Al3Ga3Sb2As4 [P3m1]
functional: PBE+D3(BJ)
remark: doubtful: it includes the strain energy of another functional's geometry
alloy formation enthalpy from the P3m1 parent compounds Ga3SbAs2 and Al3SbAs2: 3.355 meV atom⁻¹